Relaxed structures from a DFT study of these cases:
- MoO2Cl2 adsorbed on a full inhibitor layer of aniline (bound by aniline + NH2* → C6H6N* + NH3; 3.8 per nm²) on aminated monoclinic HfO2(001), with 3.8 bridging NH2 and 3.8 bridging OH per nm²
- the reaction [C6H6N]* + MoO2Cl2 → Cl* + [C6H6N]MoO2Cl at a full inhibitor layer of aniline (bound by aniline + NH2* → C6H6N* + NH3; 3.8 per nm²) on aminated monoclinic HfO2(001), with 3.8 bridging NH2 and 3.8 bridging OH per nm²
- the reaction O-H* + MoO2Cl2 → O-MoO2Cl* + HCl at a full inhibitor layer of aniline (bound by aniline + NH2* → C6H6N* + NH3; 3.8 per nm²) on aminated monoclinic HfO2(001), with 3.8 bridging NH2 and 3.8 bridging OH per nm²
- MoO2Cl2 adsorbed on a full inhibitor layer of aniline (bound by aniline + NH2* → C6H6N* + NH3; 3.8 per nm²), less one molecule per cell, on aminated monoclinic HfO2(001), with 3.8 bridging NH2 and 3.8 bridging OH per nm²
- the reaction N-H* + MoO2Cl2 → N-MoO2Cl* + HCl at a full inhibitor layer of aniline (bound by aniline + NH2* → C6H6N* + NH3; 3.8 per nm²), less one molecule per cell, on aminated monoclinic HfO2(001), with 3.8 bridging NH2 and 3.8 bridging OH per nm²
- the reaction O-H* + MoO2Cl2 → O-MoO2Cl* + HCl at a full inhibitor layer of aniline (bound by aniline + NH2* → C6H6N* + NH3; 3.8 per nm²), less one molecule per cell, on aminated monoclinic HfO2(001), with 3.8 bridging NH2 and 3.8 bridging OH per nm²
- the reaction [C6H6N]* + MoO2Cl2 → Cl* + [C6H6N]MoO2Cl at a full inhibitor layer of aniline (bound by aniline + NH2* → C6H6N* + NH3; 3.8 per nm²), less one molecule per cell, on aminated monoclinic HfO2(001), with 3.8 bridging NH2 and 3.8 bridging OH per nm²

They can include metastable forms and reference structures, such as a clean host or a free molecule. Learned potentials proposed many of the starting structures, and made any amorphous part.

A slab (C24Cl2H40Hf32MoN8O66), relaxed in r2SCAN+rVV10 with the first 40 atoms held:
173
Lattice="10.179 0 0 0 10.3684 0 0 0 35" pbc="T T F"
H 9.373 1.047 6
H 4.284 1.05 6.001
H 4.287 6.232 6
H 9.374 6.232 6.001
H 3.098 2.048 6.49
H 8.188 2.046 6.488
H 3.101 7.231 6.486
H 8.187 7.23 6.488
N 3.767 1.36 6.815
N 8.857 1.359 6.814
N 3.769 6.543 6.813
N 8.856 6.543 6.814
O 4.429 3.962 7.258
O 9.518 3.962 7.258
O 4.428 9.146 7.258
O 9.518 9.146 7.258
H 0.518 0.019 7.366
H 5.608 0.019 7.366
H 0.519 5.203 7.366
H 5.607 5.203 7.37
O 1.145 0.739 7.639
O 6.234 0.739 7.64
O 1.146 5.925 7.638
O 6.234 5.923 7.642
Hf 2.993 4.974 8.156
Hf 8.082 4.974 8.157
Hf 2.992 10.159 8.157
Hf 8.082 10.158 8.157
Hf 5.071 2.413 8.383
Hf 10.161 2.412 8.382
Hf 5.071 7.597 8.383
Hf 10.16 7.596 8.383
O 1.775 3.385 8.637
O 6.864 3.384 8.637
O 1.775 8.568 8.637
O 6.864 8.569 8.637
O 3.574 1.24 9.471
O 8.664 1.239 9.47
O 3.574 6.424 9.47
O 8.663 6.423 9.471
O 4.039 3.899 9.773
O 9.129 3.897 9.775
O 4.037 9.083 9.777
O 9.129 9.082 9.775
O 0.783 1.69 10.329
O 5.867 1.698 10.337
O 0.781 6.875 10.328
O 5.867 6.884 10.337
Hf 2.465 2.777 10.654
Hf 7.554 2.779 10.657
Hf 2.463 7.961 10.656
Hf 7.554 7.963 10.657
Hf 4.699 0.223 11.111
Hf 9.788 0.224 11.111
Hf 4.7 5.407 11.11
Hf 9.786 5.408 11.11
O 1.319 4.3 11.366
O 6.418 4.312 11.36
O 1.319 9.482 11.372
O 6.416 9.494 11.361
O 3.128 1.336 12.046
O 8.218 1.336 12.046
O 3.13 6.522 12.043
O 8.216 6.52 12.048
O 3.625 3.84 12.325
O 8.715 3.843 12.333
O 3.624 9.027 12.336
O 8.716 9.026 12.334
O 5.419 0.848 13.027
O 0.34 0.868 13.016
O 5.416 6.033 13.032
O 0.341 6.054 13.014
Hf 2.058 4.949 13.263
Hf 7.146 4.945 13.273
Hf 2.056 10.133 13.273
Hf 7.146 10.129 13.271
Hf 4.287 2.402 13.711
Hf 9.374 2.401 13.717
Hf 4.29 7.592 13.716
Hf 9.375 7.585 13.719
O 6.006 3.427 13.996
O 0.893 3.465 14.03
O 6.005 8.619 14.006
O 0.893 8.65 14.04
O 2.712 1.274 14.607
O 7.805 1.268 14.605
O 2.711 6.464 14.6
O 7.806 6.453 14.611
O 3.189 3.942 14.89
O 8.285 3.935 14.914
O 3.186 9.124 14.919
O 8.285 9.116 14.913
O 4.942 1.847 15.763
O 10.048 1.822 15.753
O 4.95 7.035 15.768
O 10.051 7.002 15.753
Hf 1.672 2.761 15.976
Hf 6.769 2.756 15.977
Hf 1.668 7.944 15.989
Hf 6.776 7.945 15.985
Hf 3.743 0.228 16.234
Hf 8.838 0.218 16.231
Hf 3.751 5.417 16.203
Hf 8.846 5.405 16.235
O 5.655 4.491 16.575
O 5.638 9.668 16.59
O 0.547 4.439 16.703
O 0.532 9.618 16.711
H 6.278 5.192 16.909
H 1.175 5.141 17.023
H 1.157 10.321 17.033
H 6.239 10.351 16.986
O 2.292 1.222 17.121
O 7.409 1.234 17.119
O 2.306 6.397 17.116
O 7.414 6.409 17.13
H 3.901 3.093 17.241
H 3.842 8.26 17.381
H 8.916 3.12 17.45
N 3.148 3.735 17.492
N 8.138 3.771 17.551
H 8.849 8.323 17.65
N 3.102 8.938 17.562
N 8.076 8.983 17.565
C 3.015 3.598 18.894
C 7.924 3.865 18.949
H 6.003 4.843 18.87
H 5.774 8.42 18.878
C 7.707 9.356 18.898
H 4.501 2.038 19.008
C 2.832 8.833 18.952
H 1.822 0.353 19.139
H 3.815 6.926 19.14
H 1.557 5.161 19.157
H 9.587 10.329 19.269
H 9.811 2.939 19.41
C 6.472 9.021 19.446
C 6.78 4.448 19.506
C 3.787 2.64 19.567
C 2.136 4.386 19.641
C 3.29 7.717 19.666
C 2.139 9.825 19.655
C 8.605 10.093 19.672
C 8.902 3.369 19.821
Cl 9.58 6.959 20.378
C 6.129 9.437 20.727
C 3.672 2.458 20.934
C 6.613 4.501 20.881
C 8.274 0.12 20.957
C 2.023 4.198 21.013
C 3.089 7.603 21.032
C 1.933 9.701 21.023
H 5.161 9.167 21.131
C 8.736 3.44 21.195
H 5.711 4.944 21.285
H 4.285 1.708 21.421
H 1.415 0.126 21.549
H 8.985 0.688 21.542
C 7.029 10.174 21.488
H 1.333 4.818 21.574
H 3.472 6.734 21.554
C 2.781 3.234 21.669
C 7.583 3.993 21.738
C 2.409 8.599 21.724
H 9.52 3.068 21.845
H 6.766 0.123 22.49
Mo 8.998 7.09 22.555
H 2.686 3.097 22.739
H 7.447 4.039 22.811
O 7.338 6.973 22.752
H 2.268 8.523 22.794
O 9.681 5.782 23.356
Cl 9.677 8.928 23.683

A slab (C24Cl2H40Hf32MoN8O66), relaxed in r2SCAN+rVV10 with the first 40 atoms held:
173
Lattice="10.179 0 0 0 10.3684 0 0 0 35" pbc="T T F"
H 9.373 1.047 6
H 4.284 1.05 6.001
H 4.287 6.232 6
H 9.374 6.232 6.001
H 3.098 2.048 6.49
H 8.188 2.046 6.488
H 3.101 7.231 6.486
H 8.187 7.23 6.488
N 3.767 1.36 6.815
N 8.857 1.359 6.814
N 3.769 6.543 6.813
N 8.856 6.543 6.814
O 4.429 3.962 7.258
O 9.518 3.962 7.258
O 4.428 9.146 7.258
O 9.518 9.146 7.258
H 0.518 0.019 7.366
H 5.608 0.019 7.365
H 0.519 5.203 7.365
H 5.607 5.203 7.37
O 1.145 0.739 7.639
O 6.234 0.739 7.64
O 1.146 5.925 7.638
O 6.234 5.923 7.642
Hf 2.993 4.974 8.156
Hf 8.082 4.974 8.157
Hf 2.992 10.159 8.157
Hf 8.082 10.158 8.157
Hf 5.071 2.413 8.383
Hf 10.161 2.412 8.382
Hf 5.071 7.597 8.383
Hf 10.16 7.596 8.383
O 1.775 3.385 8.637
O 6.864 3.384 8.637
O 1.775 8.568 8.637
O 6.864 8.569 8.637
O 3.574 1.24 9.471
O 8.664 1.239 9.47
O 3.574 6.424 9.47
O 8.663 6.423 9.471
O 4.039 3.898 9.775
O 9.128 3.898 9.775
O 4.039 9.082 9.775
O 9.129 9.082 9.774
O 0.78 1.695 10.333
O 5.871 1.692 10.328
O 0.779 6.88 10.332
O 5.871 6.876 10.33
Hf 2.464 2.778 10.658
Hf 7.553 2.776 10.655
Hf 2.464 7.961 10.657
Hf 7.553 7.961 10.656
Hf 4.698 0.224 11.11
Hf 9.789 0.221 11.11
Hf 4.698 5.407 11.111
Hf 9.789 5.407 11.11
O 1.328 4.311 11.36
O 6.41 4.299 11.37
O 1.326 9.49 11.364
O 6.413 9.489 11.364
O 3.128 1.334 12.046
O 8.219 1.335 12.044
O 3.128 6.519 12.046
O 8.219 6.519 12.043
O 3.627 3.841 12.334
O 8.714 3.841 12.333
O 3.627 9.025 12.334
O 8.715 9.024 12.329
O 0.33 0.851 13.024
O 5.43 0.868 13.018
O 0.333 6.039 13.025
O 5.427 6.048 13.016
Hf 2.056 4.945 13.273
Hf 7.147 4.95 13.27
Hf 2.059 10.133 13.271
Hf 7.146 10.133 13.269
Hf 4.289 2.404 13.72
Hf 9.375 2.401 13.714
Hf 4.284 7.583 13.717
Hf 9.379 7.59 13.714
O 0.919 3.425 13.993
O 5.986 3.467 14.04
O 0.91 8.631 14.017
O 5.993 8.631 14.013
O 2.718 1.273 14.606
O 7.801 1.278 14.604
O 2.714 6.455 14.609
O 7.804 6.462 14.6
O 3.198 3.938 14.916
O 8.279 3.939 14.914
O 3.194 9.122 14.915
O 8.283 9.128 14.902
O 4.958 1.833 15.759
O 10.043 1.835 15.762
O 4.956 7.005 15.759
O 10.036 7.035 15.76
Hf 1.683 2.756 15.972
Hf 6.761 2.771 15.99
Hf 6.766 7.945 15.973
Hf 1.677 7.95 15.983
Hf 3.756 0.223 16.236
Hf 8.839 0.229 16.223
Hf 3.745 5.407 16.24
Hf 8.841 5.417 16.224
O 0.566 4.493 16.547
O 5.648 9.649 16.627
O 5.625 4.442 16.718
O 0.552 9.648 16.651
H 1.177 5.19 16.913
H 1.171 10.343 16.996
H 6.271 10.353 16.954
O 2.323 1.233 17.122
O 7.396 1.229 17.116
H 6.247 5.14 17.053
O 2.305 6.413 17.121
O 7.401 6.418 17.116
H 8.939 3.085 17.426
H 3.842 8.282 17.449
H 8.957 8.313 17.374
H 3.817 3.145 17.502
N 8.174 8.947 17.533
N 3.016 3.772 17.564
N 8.213 3.785 17.575
N 3.091 8.961 17.569
H 0.654 4.415 18.784
C 2.752 8.894 18.95
C 7.929 8.865 18.928
H 1.583 0.336 19.02
C 7.905 3.713 18.964
C 2.732 3.861 18.958
H 6.185 10.136 18.977
H 7.007 5.663 19.123
H 8.771 1.753 19.187
H 3.896 7.096 19.268
H 9.651 7.611 19.266
H 4.735 3.291 19.516
C 1.475 4.22 19.456
C 6.853 9.509 19.548
C 7.256 4.749 19.644
C 1.934 9.843 19.571
C 8.267 2.57 19.691
C 3.25 7.839 19.726
C 8.79 8.095 19.723
C 3.749 3.571 19.877
C 1.252 4.307 20.824
C 6.635 9.358 20.912
C 1.607 9.714 20.915
C 7.963 2.45 21.036
C 6.972 4.629 20.999
C 2.922 7.719 21.067
C 8.574 7.957 21.085
C 3.521 3.662 21.242
H 0.262 4.578 21.176
H 0.967 0.094 21.367
H 5.789 9.86 21.367
H 6.48 5.455 21.501
H 8.224 1.536 21.555
H 3.315 6.882 21.633
C 7.31 3.481 21.704
C 2.273 4.038 21.726
H 9.263 7.364 21.674
C 7.486 8.579 21.688
C 2.088 8.654 21.671
H 4.332 3.439 21.926
H 7.306 8.462 22.749
H 1.816 8.556 22.716
H 7.073 3.386 22.757
H 2.102 4.123 22.793
Cl 0.387 1.798 23.632
O 7.615 0.577 24.03
O 9.61 9.138 24.198
Mo 9.171 0.336 24.607
Cl 9.183 0.56 26.847

A slab (C24Cl2H40Hf32MoN8O66), relaxed in r2SCAN+rVV10 with the first 40 atoms held:
173
Lattice="10.179 0 0 0 10.3684 0 0 0 35" pbc="T T F"
H 9.373 1.047 6
H 4.284 1.05 6.001
H 4.287 6.232 6
H 9.374 6.232 6.001
H 3.098 2.048 6.49
H 8.188 2.046 6.488
H 3.101 7.231 6.486
H 8.187 7.23 6.488
N 3.767 1.36 6.815
N 8.857 1.359 6.814
N 3.769 6.543 6.813
N 8.856 6.543 6.814
O 4.429 3.962 7.258
O 9.518 3.962 7.258
O 4.428 9.146 7.258
O 9.518 9.146 7.258
H 0.518 0.019 7.366
H 5.608 0.019 7.366
H 0.519 5.203 7.366
H 5.607 5.203 7.37
O 1.145 0.739 7.639
O 6.234 0.739 7.64
O 1.146 5.925 7.638
O 6.234 5.923 7.642
Hf 2.993 4.974 8.156
Hf 8.082 4.974 8.157
Hf 2.992 10.159 8.157
Hf 8.082 10.158 8.157
Hf 5.071 2.413 8.383
Hf 10.161 2.412 8.382
Hf 5.071 7.597 8.383
Hf 10.16 7.596 8.383
O 1.775 3.385 8.637
O 6.864 3.384 8.637
O 1.775 8.568 8.637
O 6.864 8.569 8.637
O 3.574 1.24 9.471
O 8.664 1.239 9.47
O 3.574 6.424 9.47
O 8.663 6.423 9.471
O 4.039 3.898 9.773
O 9.129 3.897 9.774
O 4.037 9.082 9.776
O 9.129 9.081 9.775
O 0.784 1.688 10.326
O 5.868 1.698 10.335
O 0.782 6.873 10.326
O 5.868 6.883 10.335
Hf 2.465 2.776 10.654
Hf 7.554 2.778 10.658
Hf 2.463 7.959 10.656
Hf 7.554 7.962 10.658
Hf 4.7 0.222 11.111
Hf 9.788 0.223 11.111
Hf 4.7 5.405 11.11
Hf 9.786 5.407 11.11
O 1.319 4.299 11.367
O 6.419 4.313 11.36
O 1.319 9.481 11.372
O 6.419 9.495 11.36
O 3.13 1.334 12.044
O 8.219 1.334 12.045
O 3.131 6.519 12.043
O 8.217 6.519 12.048
O 3.625 3.838 12.324
O 8.716 3.841 12.332
O 3.625 9.025 12.335
O 8.717 9.025 12.336
O 5.419 0.847 13.027
O 0.343 0.87 13.014
O 5.417 6.031 13.031
O 0.343 6.057 13.012
Hf 2.058 4.95 13.265
Hf 7.147 4.946 13.273
Hf 2.056 10.132 13.272
Hf 7.146 10.128 13.274
Hf 4.286 2.402 13.71
Hf 9.374 2.4 13.717
Hf 4.292 7.591 13.715
Hf 9.376 7.585 13.72
O 6.008 3.426 13.994
O 0.893 3.466 14.032
O 6.013 8.609 13.998
O 0.894 8.651 14.041
O 2.712 1.276 14.603
O 7.808 1.267 14.604
O 2.714 6.465 14.6
O 7.809 6.453 14.613
O 3.19 3.943 14.89
O 8.287 3.936 14.912
O 3.188 9.123 14.916
O 8.288 9.115 14.92
O 10.048 1.819 15.757
O 4.94 1.852 15.762
O 4.956 7.034 15.768
O 10.057 6.998 15.752
Hf 1.673 2.761 15.976
Hf 6.769 2.756 15.973
Hf 1.67 7.944 15.99
Hf 6.78 7.942 15.989
Hf 3.745 0.229 16.23
Hf 8.838 0.215 16.24
Hf 3.756 5.417 16.205
Hf 8.851 5.405 16.235
O 5.662 4.492 16.58
O 5.644 9.677 16.552
O 0.553 4.44 16.706
O 0.531 9.615 16.714
H 6.284 5.191 16.921
H 1.18 5.141 17.028
H 1.155 10.317 17.038
H 6.241 10.362 16.957
O 2.293 1.224 17.117
O 7.399 1.231 17.112
O 2.316 6.4 17.117
O 7.423 6.406 17.134
H 3.901 3.085 17.249
H 8.933 3.109 17.429
H 3.842 8.261 17.393
N 3.153 3.735 17.496
N 8.151 3.753 17.543
N 3.107 8.947 17.564
N 8.059 8.99 17.589
H 8.831 8.335 17.707
H 5.678 8.608 18.832
C 3.023 3.615 18.9
C 7.959 3.847 18.943
H 5.99 4.726 18.884
C 7.67 9.411 18.902
H 4.469 2.018 19.028
C 2.825 8.854 18.955
H 1.804 0.37 19.116
H 1.608 5.22 19.15
H 3.82 6.956 19.169
H 9.604 10.241 19.338
H 9.888 2.993 19.379
C 6.393 9.181 19.407
C 6.802 4.388 19.511
C 3.774 2.648 19.581
C 2.169 4.437 19.641
C 2.12 9.848 19.641
C 3.284 7.748 19.683
C 8.588 10.101 19.697
C 8.973 3.401 19.801
Cl 9.467 6.866 20.23
C 6.021 9.679 20.652
C 6.667 4.472 20.888
C 8.227 0.203 20.95
C 3.665 2.492 20.953
C 2.065 4.276 21.017
C 3.066 7.644 21.047
H 5.018 9.491 21.018
C 1.89 9.73 21.007
C 8.84 3.502 21.175
H 5.749 4.873 21.301
C 6.935 0.014 21.426
H 4.263 1.734 21.447
H 1.352 0.149 21.52
H 8.956 0.724 21.557
H 1.399 4.925 21.573
H 3.446 6.781 21.58
C 2.802 3.303 21.682
C 7.684 4.038 21.733
C 2.364 8.636 21.722
H 9.649 3.169 21.815
H 6.653 0.392 22.401
Mo 8.995 7.105 22.425
H 2.713 3.186 22.755
H 7.566 4.088 22.808
H 2.188 8.561 22.788
O 9.632 8.574 22.922
Cl 6.832 7.138 23.075
O 9.831 5.933 23.289

A slab (C24H40Hf32N8O64), relaxed in r2SCAN+rVV10 with the first 40 atoms held:
168
Lattice="10.179 0 0 0 10.3684 0 0 0 30" pbc="T T F"
H 9.373 1.047 6
H 4.284 1.05 6.001
H 4.287 6.232 6
H 9.374 6.232 6.001
H 3.098 2.048 6.49
H 8.188 2.046 6.488
H 3.101 7.231 6.486
H 8.187 7.23 6.488
N 3.767 1.36 6.815
N 8.857 1.359 6.814
N 3.769 6.543 6.813
N 8.856 6.543 6.814
O 4.429 3.962 7.258
O 9.518 3.962 7.258
O 4.428 9.146 7.258
O 9.518 9.146 7.258
H 0.518 0.019 7.366
H 5.608 0.019 7.365
H 0.519 5.203 7.365
H 5.607 5.203 7.37
O 1.145 0.739 7.639
O 6.234 0.739 7.64
O 1.146 5.925 7.638
O 6.234 5.923 7.642
Hf 2.993 4.974 8.156
Hf 8.082 4.974 8.157
Hf 2.992 10.159 8.157
Hf 8.082 10.158 8.157
Hf 5.071 2.413 8.383
Hf 10.161 2.412 8.382
Hf 5.071 7.597 8.383
Hf 10.16 7.596 8.383
O 1.775 3.385 8.637
O 6.864 3.384 8.637
O 1.775 8.568 8.637
O 6.864 8.569 8.637
O 3.574 1.24 9.471
O 8.664 1.239 9.47
O 3.574 6.424 9.47
O 8.663 6.423 9.471
O 4.039 3.898 9.774
O 9.129 3.898 9.775
O 4.039 9.082 9.775
O 9.129 9.081 9.774
O 0.781 1.693 10.331
O 5.87 1.694 10.331
O 0.78 6.878 10.33
O 5.869 6.878 10.332
Hf 2.464 2.777 10.657
Hf 7.554 2.777 10.657
Hf 2.464 7.96 10.656
Hf 7.554 7.961 10.657
Hf 4.699 0.223 11.11
Hf 9.789 0.222 11.11
Hf 4.699 5.406 11.11
Hf 9.789 5.407 11.11
O 1.326 4.307 11.362
O 6.414 4.305 11.366
O 1.324 9.487 11.367
O 6.415 9.491 11.363
O 3.129 1.334 12.045
O 8.22 1.335 12.045
O 3.129 6.518 12.045
O 8.219 6.518 12.045
O 3.627 3.839 12.331
O 8.716 3.84 12.333
O 3.626 9.024 12.333
O 8.716 9.024 12.332
O 0.335 0.857 13.02
O 5.426 0.859 13.02
O 0.337 6.045 13.022
O 5.424 6.041 13.021
Hf 2.058 4.947 13.27
Hf 7.147 4.948 13.271
Hf 2.059 10.133 13.271
Hf 7.147 10.132 13.27
Hf 4.289 2.403 13.716
Hf 9.376 2.401 13.715
Hf 4.286 7.585 13.716
Hf 9.377 7.586 13.718
O 0.913 3.438 14.005
O 5.997 3.45 14.021
O 0.903 8.639 14.025
O 6 8.624 14.008
O 2.717 1.274 14.605
O 7.804 1.275 14.605
O 2.713 6.459 14.605
O 7.804 6.459 14.605
O 3.197 3.942 14.909
O 8.284 3.939 14.913
O 3.193 9.124 14.913
O 8.285 9.126 14.908
O 4.957 1.835 15.757
O 10.047 1.829 15.759
O 4.954 7.015 15.761
O 10.04 7.023 15.761
Hf 1.68 2.761 15.972
Hf 6.768 2.764 15.983
Hf 6.77 7.944 15.974
Hf 1.674 7.952 15.982
Hf 3.754 0.227 16.233
Hf 8.841 0.226 16.23
Hf 3.748 5.413 16.232
Hf 8.84 5.41 16.234
O 0.558 4.472 16.602
O 5.65 9.656 16.61
O 5.638 4.456 16.658
O 0.55 9.641 16.675
H 1.179 5.177 16.931
H 6.273 10.361 16.939
H 6.255 5.153 17.001
H 1.169 10.337 17.019
O 2.321 1.239 17.121
O 7.4 1.226 17.119
O 2.301 6.413 17.117
O 7.405 6.42 17.122
H 3.852 3.135 17.428
H 3.846 8.28 17.431
H 8.951 8.315 17.409
H 8.937 3.106 17.456
N 8.164 8.949 17.544
N 3.07 3.778 17.552
N 8.181 3.78 17.573
N 3.098 8.959 17.567
C 2.762 3.705 18.937
H 1.075 5.052 18.922
C 7.896 8.892 18.937
H 6.131 10.135 18.927
C 7.832 3.707 18.952
H 6.655 5.512 19.023
C 2.78 8.883 18.952
H 1.672 0.36 19.063
H 3.867 7.044 19.224
H 8.987 1.919 19.267
H 4.421 2.393 19.345
H 9.616 7.655 19.334
C 1.683 4.384 19.513
C 6.806 9.542 19.526
C 7.001 4.647 19.571
C 2.006 9.851 19.6
C 8.331 2.652 19.726
C 3.257 7.803 19.706
C 3.555 2.901 19.766
C 8.747 8.146 19.765
C 1.388 4.221 20.86
C 6.666 4.51 20.912
C 6.574 9.435 20.891
C 1.714 9.725 20.952
C 7.994 2.522 21.064
C 3.263 2.752 21.112
C 2.957 7.679 21.053
C 8.515 8.05 21.128
H 0.533 4.743 21.275
H 5.715 9.943 21.316
H 1.122 0.126 21.432
H 6.023 5.254 21.369
H 8.389 1.686 21.63
H 3.331 6.822 21.602
H 3.896 2.121 21.724
C 2.165 3.401 21.667
C 7.149 3.448 21.666
H 9.197 7.474 21.742
C 2.176 8.64 21.687
C 7.421 8.689 21.702
H 1.922 3.272 22.715
H 6.879 3.347 22.71
H 1.938 8.548 22.739
H 7.233 8.607 22.765

A slab (C24H40Hf32N8O64), relaxed in r2SCAN+rVV10 with the first 40 atoms held:
168
Lattice="10.179 0 0 0 10.3684 0 0 0 30" pbc="T T F"
H 9.373 1.047 6
H 4.284 1.05 6.001
H 4.287 6.232 6
H 9.374 6.232 6.001
H 3.098 2.048 6.49
H 8.188 2.046 6.488
H 3.101 7.231 6.486
H 8.187 7.23 6.488
N 3.767 1.36 6.815
N 8.857 1.359 6.814
N 3.769 6.543 6.813
N 8.856 6.543 6.814
O 4.429 3.962 7.258
O 9.518 3.962 7.258
O 4.428 9.146 7.258
O 9.518 9.146 7.258
H 0.518 0.019 7.366
H 5.608 0.019 7.365
H 0.519 5.203 7.365
H 5.607 5.203 7.37
O 1.145 0.739 7.639
O 6.234 0.739 7.64
O 1.146 5.925 7.638
O 6.234 5.923 7.642
Hf 2.993 4.974 8.156
Hf 8.082 4.974 8.157
Hf 2.992 10.159 8.157
Hf 8.082 10.158 8.157
Hf 5.071 2.413 8.383
Hf 10.161 2.412 8.382
Hf 5.071 7.597 8.383
Hf 10.16 7.596 8.383
O 1.775 3.385 8.637
O 6.864 3.384 8.637
O 1.775 8.568 8.637
O 6.864 8.569 8.637
O 3.574 1.24 9.471
O 8.664 1.239 9.47
O 3.574 6.424 9.47
O 8.663 6.423 9.471
O 4.039 3.898 9.774
O 9.129 3.898 9.775
O 4.039 9.082 9.775
O 9.129 9.082 9.774
O 0.781 1.693 10.33
O 5.87 1.694 10.331
O 0.78 6.878 10.33
O 5.869 6.878 10.332
Hf 2.464 2.777 10.657
Hf 7.553 2.777 10.656
Hf 2.464 7.961 10.656
Hf 7.553 7.961 10.657
Hf 4.699 0.223 11.11
Hf 9.788 0.222 11.11
Hf 4.699 5.406 11.11
Hf 9.788 5.407 11.11
O 1.325 4.307 11.363
O 6.414 4.305 11.366
O 1.325 9.489 11.366
O 6.415 9.492 11.362
O 3.129 1.334 12.045
O 8.219 1.334 12.045
O 3.13 6.519 12.044
O 8.218 6.518 12.045
O 3.626 3.839 12.331
O 8.715 3.84 12.333
O 3.626 9.024 12.333
O 8.716 9.023 12.331
O 0.335 0.858 13.02
O 5.426 0.86 13.021
O 0.336 6.045 13.02
O 5.424 6.042 13.021
Hf 2.058 4.948 13.27
Hf 7.147 4.949 13.271
Hf 2.058 10.133 13.27
Hf 7.147 10.132 13.269
Hf 4.287 2.402 13.717
Hf 9.376 2.402 13.715
Hf 4.286 7.586 13.715
Hf 9.377 7.586 13.717
O 0.91 3.442 14.008
O 5.996 3.449 14.019
O 0.906 8.634 14.019
O 6 8.625 14.006
O 2.714 1.275 14.605
O 7.803 1.276 14.605
O 2.713 6.46 14.604
O 7.804 6.459 14.605
O 3.195 3.943 14.91
O 8.283 3.941 14.914
O 3.194 9.125 14.914
O 8.285 9.127 14.909
O 4.954 1.835 15.759
O 10.045 1.832 15.758
O 4.956 7.016 15.758
O 10.044 7.019 15.76
Hf 1.679 2.764 15.974
Hf 6.766 2.767 15.979
Hf 6.769 7.948 15.973
Hf 1.676 7.952 15.979
Hf 3.75 0.227 16.236
Hf 8.839 0.231 16.231
Hf 3.75 5.415 16.231
Hf 8.84 5.411 16.237
O 0.554 4.466 16.619
O 5.639 4.462 16.648
O 0.55 9.646 16.648
O 5.644 9.652 16.616
H 1.173 5.168 16.954
H 6.256 5.159 16.991
H 1.167 10.344 16.99
H 6.264 10.354 16.95
O 2.317 1.242 17.12
O 7.4 1.234 17.119
O 2.311 6.421 17.119
O 7.406 6.426 17.12
H 3.851 3.129 17.437
H 8.942 8.313 17.432
H 8.928 3.114 17.473
H 3.84 8.299 17.472
N 3.077 3.782 17.559
N 8.17 3.787 17.578
N 3.082 8.973 17.578
N 8.167 8.964 17.556
C 2.746 3.697 18.937
C 7.798 3.711 18.949
C 2.71 8.896 18.949
C 7.842 8.877 18.935
H 6.306 0.024 18.952
H 1.487 0.302 18.994
H 1.238 5.239 18.953
H 6.576 5.486 18.995
H 8.992 1.953 19.295
H 4.233 2.185 19.314
H 3.903 7.137 19.296
H 9.354 7.391 19.311
C 1.745 4.477 19.525
C 6.83 9.642 19.525
C 1.842 9.815 19.55
C 6.931 4.63 19.551
C 8.308 2.671 19.738
C 3.432 2.781 19.746
C 3.22 7.856 19.738
C 8.545 7.975 19.744
C 1.419 4.308 20.865
C 6.57 4.487 20.884
C 6.512 9.472 20.867
C 1.483 9.674 20.884
C 7.947 2.535 21.068
C 3.11 2.625 21.084
C 2.86 7.723 21.069
C 8.23 7.817 21.084
H 0.814 0.035 21.325
H 0.631 4.917 21.292
H 5.9 5.216 21.326
H 5.714 10.068 21.295
H 8.351 1.712 21.646
H 3.264 6.9 21.647
H 3.653 1.901 21.679
C 2.089 3.38 21.652
C 7.064 3.439 21.651
H 8.789 7.105 21.68
C 1.978 8.627 21.651
C 7.2 8.557 21.654
H 1.824 3.249 22.694
H 6.773 3.332 22.688
H 6.941 8.426 22.697
H 1.689 8.522 22.69
